DFT results

tetragonal AlScLa2O6 in No. 123, P = 3 GPa by SevenNet-0 (machine-learned potential) → volume per atom 12.1 Å3/atom
orthorhombic Li5PS4Cl2 in No. 38, uniaxially strained by -1.5% along [010] by PET-MAD-S 1.6+D3(BJ) (machine-learned potential) → volume per atom 17.8 Å3/atom